Calculated properties

Formula	Symmetry	Theory	Elastic stiffness constant C11 [GPa]	Elastic stiffness constant C12 [GPa]	Elastic stiffness constant C13 [GPa]	Elastic stiffness constant C22 [GPa]	Elastic stiffness constant C23 [GPa]	Elastic stiffness constant C33 [GPa]
MnIn₂Cr₂S₆	C2/m, monoclinic	r²SCAN	123	39.6	53.5	115	45.1	108